{"compound": "Pt2Se3Te", "space_group": "P3m1", "method": "HSE06+D3(BJ)", "volume [Å³/atom]": 19.9}
{"compound": "Rb2CdF2I2", "space_group": "I4/mmm", "system": "-1.5% biaxial strain in the (001) plane", "method": "CAM-B3LYP", "calculated direct gap Eg,dir [eV]": 6.404}
{"compound": "stannite Ag2CdGeSe4", "method": "HSE", "calculated direct gap Eg,dir [eV]": 0.846, "mh* (harmonic average over directions) [mₑ]": 0.239}
{"compound": "Hf2CSi", "space_group": "Pmn21", "method": "MS1", "density of states within about 0.2 eV of the Fermi energy [states/eV per atom]": 0.409}
{"compound": "PdAuIn2", "space_group": "P4/mmm", "method": "r²SCAN", "density of states within about 0.2 eV of the Fermi energy [states/eV per atom]": 0.256, "mean magnitude of the group velocity on the Fermi surface [10⁵ m/s]": 10.97}
{"compound": "CaYIr3Rh", "space_group": "R3m", "method": "HSE", "density of states within about 0.4 eV of the Fermi energy [states/eV per atom]": 0.543, "highest Γ-point phonon frequency of the simulation cell [1/cm]": 231.5, "enthalpy of mixing ΔH_mix from the F-43m end members CaYIr4 and CaYRh4 [meV atom⁻¹]": -10.96}
{"compound": "Ti10PbSi", "space_group": "C2/m", "method": "HISS", "volume [Å³/atom]": 17.0}
{"compound": "K3Na6As2P", "space_group": "Immm", "system": "-3% biaxial strain in the (010) plane", "method": "r2SCAN+D3(BJ)+SOC", "calculated energy gap [eV]": 1.32}
{"compound": "barium metaantimonate (BaSb2O6)", "space_group": "C2/m", "method": "G0W0+BSE", "Eb (lowest direct exciton) [eV]": 0.747, "optical gap (lowest bright exciton) [eV]": 3.466, "refractive index at λ = 589 nm from the Bethe–Salpeter equation": 1.932}
{"compound": "ZrVAs2", "space_group": "P63mc", "system": "on the lattice of ZrTiAs2", "method": "r2SCAN+D3(BJ)", "magnetic moment per atom [μB/atom]": 0.52}
{"compound": "LaRhP", "space_group": "P63/mmc", "method": "SCAN", "volume [Å³/atom]": 20.5}
{"compound": "Pt8Pd2ZnHg", "space_group": "I4/mmm", "system": "on the lattice of Pt8Ni2ZnHg", "method": "MACE-MPA-0 (machine-learned potential)", "lowest zone-centre optic mode frequency (negative when imaginary) [1/cm]": 55.19}
{"compound": "BeZn3S4", "space_group": "R3m", "system": "+2.4% uniaxial strain along [1-100]", "method": "PET-OMat-S (machine-learned potential)", "volume [Å³/atom]": 19.0}
{"compound": "Mg2CdZnTe4", "space_group": "Cm", "system": "+1.5% uniaxial strain along [010]", "method": "GGA-PBEsol", "remark": "without LO-TO splitting", "ω_max(Γ) [1/cm]": 261}
{"compound": "Ga7NAs6", "space_group": "R3m", "method": "PET-OMat-S (machine-learned potential)", "G_VRH [GPa]": 28.99, "VRH Young's modulus [GPa]": 75.32, "elastic stiffness coefficient c11 [GPa]": 95.76, "elastic stiffness coefficient c12 [GPa]": 55.52, "elastic stiffness coefficient c13 [GPa]": 30.35, "elastic stiffness coefficient c33 [GPa]": 139.7}
{"compound": "ZrCdCu", "space_group": "P-6m2", "method": "r²SCAN", "ΔHf [eV/atom]": -0.07}
{"compound": "SnGeSe4", "space_group": "C2/m", "method": "rVV10", "ΔHf [eV/atom]": -0.18}
{"compound": "AGS (AgGaS2)", "space_group": "P3m1", "method": "DD-RSH-CAM", "calculated direct gap Eg,dir [eV]": 2.327, "measured": "AgGaS2 (chalcopyrite, I-42d): band gap = 2.73 eV (300 K)"}
{"compound": "CsYBiH", "space_group": "P3m1", "method": "SG4", "remark": "without LO-TO splitting", "ω_max(Γ) [1/cm]": 1238}
{"compound": "Ag2CdGeTe2Se2", "space_group": "C2", "system": "+1.5% biaxial strain in the (100) plane, other dimensions held", "method": "PET-OMAD-S (machine-learned potential)", "remark": "without LO-TO splitting", "ω_max(Γ) [1/cm]": 236}
{"compound": "Ba2CdSeO6", "space_group": "Fm-3m", "method": "SCAN", "volume [Å³/atom]": 13.7}
{"compound": "NaGaSeTe", "space_group": "I212121", "method": "GGA-PBEsol", "volume [Å³/atom]": 29.1}
{"compound": "PtAg", "space_group": "P-3m1", "system": "on the lattice of AuAg", "method": "GGA-PBEsol", "density of states within about 0.2 eV of the Fermi energy [states/eV per atom]": 0.872, "mean magnitude of the group velocity on the Fermi surface [10⁵ m/s]": 4.244, "isotropically averaged Drude plasma energy [eV]": 6.033, "ab-plane unscreened plasma frequency [eV]": 6.552, "c-axis Drude plasma frequency [eV]": 4.829, "mean ρ0 × λ over crystal directions [10⁻¹⁶ Ω m²]": 8.833}
{"compound": "LiTaNb2O8", "space_group": "Cm", "method": "GGA-PBEsol", "ΔHf [eV/atom]": -2.67}